First-principles data

Formula, Space group, Method, Result, experiment
Cd3In4Se9, C2, r²SCAN+rVV10, K0 35 GPa, -
CaV2O6, Pbcn, r²SCAN+rVV10, mass density 3.96 g/cm^3; formation energy with respect to competing phases -23 meV atom⁻¹; E_coh 6.09 eV per atom, -
ScTa2Mo2Co10Zn5, I4/mmm, r2SCAN, calculated energy gap 0.00 eV, -
AlPO4, P3_2, r2SCAN, K0 27 GPa, "AlPO4 (α-quartz type, P3121): bulk modulus = 29.3 GPa (298 K, adiabatic, Hill average from single-crystal constants, ultrasonic pulse)"
ScIr2, P6_3/mmc, r2SCAN, K0 237 GPa, -
YAP (YAlO3), -, "a learned potential, quasi-harmonic to first order, on a structure that the potential relaxed and DFT didn't", "orientationally averaged coefficient of linear thermal expansion α at 300 K from a machine-learned interatomic potential 6.5 ppm/K; mean αL (ML potential, 300–1000 K) 8.3 ppm/K; Grüneisen parameter γ at 300 K (MLIP) 1.39; thermal pressure coefficient at 300 K from a machine-learning potential 4.07 MPa/K; αa(300 K) from a machine-learned interatomic potential 2.7 ppm/K; coefficient of thermal expansion in the b direction at 300 K calculated with a machine learning interatomic potential 8.0 ppm/K", "linear thermal expansion coefficient = 8.2 10⁻⁶/K, linear thermal expansion coefficient = 9 10⁻⁶/K (perovskite, single crystal)"
Ba2CuSe3, P4/nmm, r2SCAN, mass density 5.43 g/cm^3; formation energy with respect to competing phases 2 meV atom⁻¹; E_coh 4.26 eV per atom; DOS at the Fermi level 0.24 per eV per atom, -
La2TiWS6, P2_1/m, r²SCAN+rVV10, atomic volume 19.8 Å³ per atom, -